formula  case  method  remark  NQCC C_Q for ¹⁷O [MHz]  quadrupole asymmetry parameter η
amorphous InGaZnO4 generated with a cooling rate of 3 K/ps  O atom (bonded to 1 In, 1 Ga and 2 Zn; to 1 In and 3 Zn without the defect; 3.42 Å from the defect) at interstitial H (charge -1; as a hydroxyl; nearest metals Zn at 2.5 Å, Zn at 2.6 Å, Ga at 2.7 Å, Zn at 2.8 Å and Ga at 3.2 Å)  r²SCAN  such values missed their lab check; a learned potential made the glass; metals trap two of the electrons, and in HSE06 such forms are almost never as stable as charge +1; includes a lasting rearrangement of the glass  -2.17  0.81